Al₄O₅ (Cmcm), P = 2.5 GPa; DFT (PBEsol); distance from aluminum to the furthest atom in its first coordination sphere 1.947 Å; volumetric strain -1.966 %
Al₄AsSb₃ (Cmmm), P = 2 GPa; DFT (r2SCAN); distance from aluminum to the furthest atom in its first coordination sphere 3.417 Å; volumetric strain -2.924 %
AlScGa₄N₆ (Cm), under uniaxial strain of -1.2% in the [001] direction; DFT (r2SCAN); distance from aluminum to the furthest atom in its first coordination sphere 1.930 Å; mean ε_trans 0.353 %
AlIn₄P₂Sb₃ (Imm2); DFT (r2SCAN); distance from aluminum to the furthest atom in its first coordination sphere 2.666 Å
β-GaAlO3 (C2/m), +1.2% biaxial strain in the (010) plane; DFT (PBE); distance from aluminum to the furthest atom in its first coordination sphere 2.036 Å; lattice strain perpendicular to the (010) planes -0.545 %
GaAlAs2 (Cm), -1% biaxial strain in the (001) plane; DFT (r2SCAN); distance from aluminum to the furthest atom in its first coordination sphere 2.457 Å; lattice strain perpendicular to the (001) planes 0.718 %
AlCo₂IrTi₂ (Amm2); DFT (PBEsol); distance from aluminum to the furthest atom in its first coordination sphere 2.784 Å
AlIn₃Sb₄ (Pm), under uniaxial strain of +2% in the [100] direction; DFT (PBE); distance from aluminum to the furthest atom in its first coordination sphere 2.765 Å; mean ε_trans -0.491 %